Crystal	System	Method	Remark	VBM depth below vacuum [eV]
Hf2Se3S	nanosheet	revTPSS	-	5.6
In2SbAsSe3Te3	nanosheet	PBEsol	-	5.4
W2TiS5Se	nanosheet	LDA	doubtful	6.2
W3MoS7Te	nanosheet, under an in-plane biaxial strain of +1.2%	PBE	doubtful	5.2
ScSbSe2Te	nanosheet	PBEsol	-	5.8
Hg3AsSe4I	nanosheet	LDA	doubtful	5.8
Sc2Te3	sheet, +2% uniaxial strain along a shortest lattice vector	LDA	-	5.4
Ge4P2BrCl	nanosheet, uniaxial ΔL/L_0 = +6% along the in-plane direction orthogonal to a shortest lattice vector	r2SCAN	doubtful	5.6
GeSc2SeTe3	nanosheet, under an in-plane biaxial strain of -0.5%	PBE	doubtful	4.6
WSeS	sheet, +1.5% uniaxial strain along a shortest lattice vector	HSE06@PBE	doubtful	5.4
Bi4S3Te3	sheet	HSE06	-	6.2
Sb2S3	nanosheet	PBE	-	5.9
GaAlO3	sheet	LAK	doubtful	8.7
Sn3SeS5	nanosheet	PBE	doubtful	6.5
WSTe	nanosheet, under an in-plane biaxial strain of -1%	PBE0@PBE	doubtful	5.0
SbBiSe2Te	nanosheet	WC	doubtful	5.1
AlCl3	nanosheet, under an in-plane biaxial strain of +2%	PBEsol	-	8.0
CdBr2	nanosheet, under an in-plane biaxial strain of +0.75%	r2SCAN	-	7.7
BSb	sheet	HSE06@PBE	-	4.6
SnSeTe	nanosheet	r2SCAN	doubtful	5.3
Sn4Se4TeS3	nanosheet, constrained to the Zr4Se4TeS3 lattice	PBE	-	5.8
MgZnAsCl	nanosheet	PBE+U	doubtful	4.9
As2Te3	sheet, +4.8% biaxial strain in its plane	PBE	-	5.1
GeSb2Se4	nanosheet	r2SCAN+rVV10	doubtful	5.0
SbOBr	sheet, on the lattice of VOBr	PBE	-	6.1
SnS2	sheet	PBEsol+D3(BJ)	-	6.6
CrOBr	nanosheet, under an in-plane biaxial strain of -1.5%	r2SCAN	-	5.7
Sn3V2O8	nanosheet, under an in-plane biaxial strain of +1.2%	PBE	-	5.6
MoO3	sheet, +0.75% biaxial strain in its plane	PBE0@PBE	-	10.0
YInSe2Cl2	nanosheet	HSE06@PBE	doubtful	7.2
WMoS2Se2	sheet, +2.25% biaxial strain in its plane	r2SCAN	-	5.6
Zr4S5Se3	nanosheet, under an in-plane biaxial strain of +0.8%	LDA	-	6.2